Calculated properties

A freestanding 1.34-nm-thick (100)-oriented thin film of cubic tantalum carbide (TaC) (space group No. 225) (6-atomic-layer film with current flowing along [001] at 300 K) was studied in r²SCAN (remark: not checked against measurements), where its ballistic conductance per width G/W at -0.2 eV relative to the Fermi level equals 14.5 G₀/nm, its ballistic conductance per width G/W at -0.1 eV relative to the Fermi level equals 14.8 G₀/nm, its ballistic conductance per width G/W at +0.1 eV relative to the Fermi level equals 15.2 G₀/nm and its ballistic conductance per width G/W at +0.2 eV relative to the Fermi level equals 16.5 G₀/nm.
Within r²SCAN, a freestanding 0.63-nm-thick (112̄0)-oriented thin film of trigonal Pd₂Al₃ intermetallic (space group No. 164) (3-atomic-layer film with current flowing along [0001] at 300 K) (remark: not checked against measurements) is found to have a ballistic conductance divided by width (G_b/W) of 5.85 G₀/nm, a Sharvin conductance per unit area of 0.716 ×10¹⁵ S/m², a ballistic conductance per area normalized to the bulk value of 1.65 and a σ/σ_bulk in the constant relaxation time approximation with τ = τ_bulk of 1.38.
A free-standing 2.98 nm thick (100) film of ZrN (space group Fm-3m) (13 atomic layers, 300 K, current along [011]) was studied in PBEsol + non-self-consistent spin-orbit coupling on rescaled r2SCAN geometries (remark: not checked against measurements), where its ballistic conductance per width G/W at -0.2 eV relative to the Fermi level equals 37.2 G₀/nm, its ballistic conductance per width G/W at -0.1 eV relative to the Fermi level equals 38.5 G₀/nm, its ballistic conductance per width G/W at +0.1 eV relative to the Fermi level equals 40.0 G₀/nm and its ballistic conductance per width G/W at +0.2 eV relative to the Fermi level equals 41.3 G₀/nm.
Within RPBE on rescaled r2SCAN geometries, a freestanding 0.69-nm-thick (100)-oriented thin film of cubic Al₂Sc intermetallic (space group No. 227) (7 atomic layers, Al-terminated on both faces, 300 K, current along the more conductive in-plane <110> axis) (remark: not checked against measurements; the relaxation wasn't fully converged; functionals differ widely on its moments) is found to have a ballistic conductance divided by width (G_b/W) of 3.17 G₀/nm, a Sharvin conductance per unit area of 0.351 ×10¹⁵ S/m², a ballistic conductance per area normalized to the bulk value of 0.658, a σ/σ_bulk in the constant relaxation time approximation with τ = τ_bulk of 0.490 and a majority-spin fraction of the ballistic conductance of 55 %.
A freestanding 1.1-nm-thick (100)-oriented thin film of cubic tantalum nitride (TaN) (space group No. 225) (5-atomic-layer film with current flowing along [011] at 300 K) was studied in PBEsol + non-self-consistent spin-orbit coupling on rescaled r2SCAN geometries (remark: not checked against measurements), where its ballistic conductance per width G/W at -0.2 eV relative to the Fermi level equals 15.7 G₀/nm, its ballistic conductance per width G/W at -0.1 eV relative to the Fermi level equals 16.1 G₀/nm, its ballistic conductance per width G/W at +0.1 eV relative to the Fermi level equals 16.1 G₀/nm and its ballistic conductance per width G/W at +0.2 eV relative to the Fermi level equals 15.7 G₀/nm.
Within PBEsol on rescaled r2SCAN geometries, a freestanding 0.71-nm-thick (111)-oriented thin film of cubic Au (space group No. 225) (slab of 3 atomic layers, ordered N adlayer (6.8 atoms/nm²) on the top surface, 300 K, transport along [101̄]) (remark: not checked against measurements) is found to have a ballistic conductance divided by width (G_b/W) of 4.94 G₀/nm, a Sharvin conductance per unit area of 0.541 ×10¹⁵ S/m², a ballistic conductance per area normalized to the bulk value of 0.590, a σ/σ_bulk in the constant relaxation time approximation with τ = τ_bulk of 0.336 and a G_bal/G_bal,clean along the same crystal direction of 0.543.
Within RPBE on rescaled r2SCAN geometries, a freestanding 0.64-nm-thick (110)-oriented thin film of cubic hafnium nitride (HfN) (space group No. 225) (4-atomic-layer film with current flowing along [001] at 300 K) (remark: not checked against measurements; functionals differ widely on its moments; another spin state competes) is found to have a ballistic conductance per width G/W at -0.2 eV relative to the Fermi level of 5.69 G₀/nm, a ballistic conductance per width G/W at -0.1 eV relative to the Fermi level of 5.90 G₀/nm, a ballistic conductance per width G/W at +0.1 eV relative to the Fermi level of 6.38 G₀/nm and a ballistic conductance per width G/W at +0.2 eV relative to the Fermi level of 6.70 G₀/nm.
A freestanding 0.67-nm-thick (101̄1)-oriented thin film of hexagonal Ti (space group No. 194) (6 atomic layers thick, both Ti surface layers 0.37 Å above the subsurface layer as cut, current in the [12̄10] direction at 300 K) was studied in PBEsol on rescaled r2SCAN geometries (remark: not checked against measurements; functionals differ widely on its moments), where its ballistic conductance divided by width (G_b/W) equals 4.69 G₀/nm, its Sharvin conductance per unit area equals 0.549 ×10¹⁵ S/m², its ballistic conductance per area normalized to the bulk value equals 0.842, its σ/σ_bulk in the constant relaxation time approximation with τ = τ_bulk equals 0.364 and its relative contribution of the higher-conductance spin channel to the ballistic conductance equals 50 %.